individual Bi atom on the (110) surface of Al | r2SCAN+rVV10 | distance to the closest Al atom at the transition state for the easiest surface hop: 2.73 Å | saddle-point height over the outermost atom of the clean surface, lowest-energy hopping path: 1.77 Å | abs(ms) of the adatom from Hirshfeld partitioning, saddle point of the lowest-barrier hop: 0.00 Bohr magnetons